Computed values

Ge<sub>2</sub>Si (P31m), substitutional manganese impurity at the silicon site, site fraction 1/12 / HSE12s (remark: doubtful) / net spin moment of the cell: 3 μB
RaThN<sub>2</sub> (P6<sub>3</sub>/mmc), neutral nitrogen vacancy, 32-atom supercell / r2SCAN+D3(BJ)-ATM (remark: doubtful) / net spin moment of the cell: 0.223 μB / largest spin moment on one atom: 0.027 μB
wurtzite cadmium(II) sulfide (P6<sub>3</sub>mc), substitutional zirconium impurity at the cadmium site, site fraction 1/18 / SCAN+rVV10 (remark: doubtful: the moment doesn't fit the electron count, so bands are partly filled on this k-mesh) / net spin moment of the cell: 1.749 μB / largest spin moment on one atom: 1.001 μB
MgCu2SiS4 (Pmn21), Ga substituting for Mg, 1 in 4 / PBEsol+U / net spin moment of the cell: 0.923 μB / largest spin moment on one atom: 0.244 μB
titanium trisulphide (P2<sub>1</sub>/m), substitutional chromium impurity at the titanium site, site fraction 1/8 / PBEsol+SOC / net spin moment of the cell: 2 μB / largest spin moment on one atom: 2.102 μB / largest orbital moment on one atom, in size: 0.019 μB
delafossite ScCuO2 (R-3m), Sr substituting for Sc, 1 in 7 / DFT-r2SCAN / net spin moment of the cell: 1 μB / largest spin moment on one atom: 0.136 μB
Sr4IrO6 (R-3c), Te substituting for Ir, 1 in 4 / BEEF-vdW / net spin moment of the cell: 1 μB / largest spin moment on one atom: 0.341 μB
LiYW2O8 (P2/c), Pb substituting for Li, 1 in 4 / DFT-PBEsol / net spin moment of the cell: 1 μB / largest spin moment on one atom: 0.115 μB
fct iron platinum, substitutional indium impurity at the platinum site, site fraction 1/16 / DFT-r2SCAN (remark: doubtful) / net spin moment of the cell: 55.88 μB
niobium diarsenide (C2/m), substitutional chromium impurity at the niobium site, dopant: Cr, 10% / TM / net spin moment of the cell: 1 μB / largest spin moment on one atom: 1.690 μB
Sr3YRhO6 (R-3c), Gd substituting for Y, 1 in 4 / DFT-PBEsol / net spin moment of the cell: 7 μB / largest spin moment on one atom: 6.831 μB
In<sub>5</sub>Ga<sub>2</sub>P<sub>7</sub> (R3m), substitutional tin impurity at the gallium site (site 1 of 2), site fraction 1/6 / DFT-PBEsol (remark: doubtful: it relaxed to a cell whose proportions differ from the given one's by over 8%) / net spin moment of the cell: 0.375 μB / largest spin moment on one atom: 0.056 μB
Be3CdZn2Te6 (P3m1), Cl substituting for Te (site 2 of 6), 1 in 24 / r2SCAN+rVV10 (remark: doubtful: the moment doesn't fit the electron count, so bands are partly filled on this k-mesh) / net spin moment of the cell: 0.556 μB / largest spin moment on one atom: 0.055 μB
Mg<sub>3</sub>Se<sub>2</sub>Te (Cc), substitutional antimony impurity at the tellurium site, site fraction 1/8 / PBEsol+SOC / net spin moment of the cell: 0.926 μB / largest spin moment on one atom: 0.217 μB / largest orbital moment on one atom, in size: 0.023 μB
Rb<sub>2</sub>ZrClBr<sub>5</sub> (I4mm), substitutional sulfur impurity at the chlorine site, site fraction 1/4 / DD-r2SCANH / net spin moment of the cell: 1 μB / largest spin moment on one atom: 0.512 μB
Cd6S4SeTe (P3m1), neutral Cd vacancy (site 4 of 6), 36-atom cell / DFT (LDA) (remark: doubtful) / net spin moment of the cell: 0.231 μB / largest spin moment on one atom: 0.130 μB
Mo<sub>7</sub>CrN<sub>8</sub> (P3m1), substitutional indium impurity at the molybdenum site (site 3 of 3), site fraction 1/14 / HSE12 / net spin moment of the cell: 3.477 μB / largest spin moment on one atom: 2.524 μB
GaAl3N4 (I-42m), neutral Al vacancy (site 1 of 2), 40-atom cell / DFT (LDA) / net spin moment of the cell: 3 μB / largest spin moment on one atom: 0.535 μB
bismuth selenide bromide, neutral bromine vacancy in a sheet, 36-atom supercell / r2SCAN+rVV10 / net spin moment of the cell: 1 μB
Al<sub>2</sub>PAs (P1), substitutional silicon impurity at the arsenic site (site 4 of 4), site fraction 1/8 / DFT-HSE06 (remark: doubtful) / net spin moment of the cell: 0.000 μB / largest spin moment on one atom: 0.000 μB
CsRbAuP (Amm2), neutral Au vacancy, 32-atom cell / SCAN+rVV10 (remark: doubtful: the moment doesn't fit the electron count, so bands are partly filled on this k-mesh) / net spin moment of the cell: 0.791 μB / largest spin moment on one atom: 0.121 μB
Zn<sub>3</sub>Ga<sub>2</sub>Si<sub>3</sub>N<sub>8</sub> (Cmm2), substitutional aluminum impurity at the zinc site (4-fold site), site fraction 1/6 / DFT (LDA) (remark: doubtful) / net spin moment of the cell: 0.000 μB / largest spin moment on one atom: 0.000 μB
W<sub>3</sub>MoSe<sub>3</sub>Te<sub>5</sub> (Cm), substitutional bismuth impurity at the selenium site (site 3 of 3), site fraction 1/6 / rVV10 (remark: doubtful: the moment doesn't fit the electron count, so bands are partly filled on this k-mesh) / net spin moment of the cell: 0.501 μB / largest spin moment on one atom: 0.122 μB
AgCu<sub>2</sub>PS<sub>4</sub> (Pmn2<sub>1</sub>), substitutional palladium impurity at the copper site, dopant: Pd, 12.5% / DFT-PBEsol (remark: doubtful) / net spin moment of the cell: 0.447 μB / largest spin moment on one atom: 0.147 μB
Na3AlAs2 (Ibam), neutral As vacancy, 48-atom cell / DFT-PBEsol / net spin moment of the cell: 1 μB / largest spin moment on one atom: 0.052 μB
KLa<sub>2</sub>TaO<sub>6</sub> (R3), substitutional tungsten impurity at the tantalum site, site fraction 1/4 / optB86b-vdW / net spin moment of the cell: 0.999 μB / largest spin moment on one atom: 0.611 μB
elpasolite K<sub>2</sub>LiAlH<sub>6</sub>, neutral hydrogen vacancy, 40-atom supercell / rSCAN / net spin moment of the cell: 1 μB / largest spin moment on one atom: 0.085 μB
Ga<sub>2</sub>AlBN<sub>4</sub> (P-42m), neutral interstitial nitrogen, 32-atom supercell / r2SCAN+D4 / net spin moment of the cell: 1 μB / largest spin moment on one atom: 0.422 μB
CaMg<sub>2</sub>MnSe<sub>4</sub> (Fmmm), neutral manganese vacancy, 32-atom supercell / DFT (LDA) / net spin moment of the cell: 3 μB / largest spin moment on one atom: 4.625 μB
RbCrC<sub>2</sub>O<sub>6</sub> (R-3), substitutional silicon impurity at the carbon site, site fraction 1/8 / DFT-PBEsol / net spin moment of the cell: 12 μB / largest spin moment on one atom: 2.557 μB
MgMnVP<sub>2</sub>O<sub>8</sub>F<sub>2</sub> (P-1), neutral phosphorus vacancy, 30-atom supercell / SOGGA / net spin moment of the cell: 6.999 μB / largest spin moment on one atom: 3.250 μB
manganese aluminum (Pm-3m), substitutional tin impurity at the manganese site, site fraction 1/16 / PBEsol+SOC (remark: doubtful: the result may owe much to the strain of another method's geometry) / net spin moment of the cell: 36.76 μB / largest spin moment on one atom: 2.717 μB